Calculated properties

Mg2ZnSi (Amm2) was studied in BLYP, where its N(E) within ~0.2 eV of E_F equals 0.280 states/eV per atom and its average Fermi velocity equals 8.596 10⁵ m/s.